r2SCAN predicts that Y4MnOSe6 (space group P63mc) has an upper bound on the polarization switching barrier of 177 meV/atom, an upper bound to the double-well depth of the polar distortion of 177 meV/atom, an upper limit of the intrinsic coercive field of 141 MV/cm and an excess energy of the non-polar reference phase over the polar crystal of 177 meV/atom.

r2SCAN gives MgZn7O8 (space group Cm) an upper bound on the polarization switching barrier of 168 meV/atom, an upper bound to the double-well depth of the polar distortion of 168 meV/atom, an upper limit of the intrinsic coercive field of 106 MV/cm and an excess energy of the non-polar reference phase over the polar crystal of 168 meV/atom.

r2SCAN predicts that monoclinic ordered Ga0.25Al0.75N (space group Pm) has an upper bound on the polarization switching barrier of 405 meV/atom, an upper bound to the double-well depth of the polar distortion of 264 meV/atom, an upper limit of the intrinsic coercive field of 163 MV/cm and an excess energy of the non-polar reference phase over the polar crystal of 264 meV/atom.

r2SCAN+U gives Al3CrO6 (space group Pc) an upper bound on the polarization switching barrier of 217 meV/atom, an upper bound to the double-well depth of the polar distortion of 217 meV/atom, an upper limit of the intrinsic coercive field of 53.4 MV/cm and an excess energy of the non-polar reference phase over the polar crystal of 217 meV/atom.

r2SCAN gives hexagonal CuY3GeS7 (space group P63) an upper bound on the polarization switching barrier of 320 meV/atom, an upper bound to the double-well depth of the polar distortion of 249 meV/atom, an upper limit of the intrinsic coercive field of 288 MV/cm and an excess energy of the non-polar reference phase over the polar crystal of 249 meV/atom.

r2SCAN predicts that monoclinic Ca4EuO10B3 (space group Cm) has an upper bound on the polarization switching barrier of 163 meV/atom, an upper bound to the double-well depth of the polar distortion of 145 meV/atom, an upper limit of the intrinsic coercive field of 170 MV/cm and an excess energy of the non-polar reference phase over the polar crystal of 145 meV/atom.

r2SCAN predicts that monoclinic Al2Ca2SiO7 (space group P21) has an upper bound on the polarization switching barrier of 139 meV/atom, an upper bound to the double-well depth of the polar distortion of 98.8 meV/atom, an upper limit of the intrinsic coercive field of 639 MV/cm and an excess energy of the non-polar reference phase over the polar crystal of 98.8 meV/atom.

r2SCAN predicts that hexagonal BaLi2SiO4 (space group P63cm) has an upper bound on the polarization switching barrier of 240 meV/atom, an upper bound to the double-well depth of the polar distortion of 240 meV/atom, an upper limit of the intrinsic coercive field of 118 MV/cm and an excess energy of the non-polar reference phase over the polar crystal of 240 meV/atom.

r2SCAN predicts that trigonal ordered Mg0.5Zn0.5Se (space group P3m1) has an upper bound on the polarization switching barrier of 189 meV/atom, an upper bound to the double-well depth of the polar distortion of 89.5 meV/atom, an upper limit of the intrinsic coercive field of 27.7 MV/cm and an excess energy of the non-polar reference phase over the polar crystal of 189 meV/atom.

r2SCAN predicts that gamma-P3N5 has an upper bound on the polarization switching barrier of 103 meV/atom, an upper bound to the double-well depth of the polar distortion of 22.6 meV/atom, an upper limit of the intrinsic coercive field of 183 MV/cm and an excess energy of the non-polar reference phase over the polar crystal of 22.6 meV/atom.

r2SCAN predicts that Li2SO4·H2O (space group P21) has an upper bound on the polarization switching barrier of 102 meV/atom, an upper bound to the double-well depth of the polar distortion of 102 meV/atom, an upper limit of the intrinsic coercive field of 181 MV/cm and an excess energy of the non-polar reference phase over the polar crystal of 102 meV/atom.

r2SCAN gives orthorhombic Cu2SiS3 (space group Cmc21) an upper bound on the polarization switching barrier of 189 meV/atom, an upper bound to the double-well depth of the polar distortion of 189 meV/atom, an upper limit of the intrinsic coercive field of 43.3 MV/cm and an excess energy of the non-polar reference phase over the polar crystal of 189 meV/atom.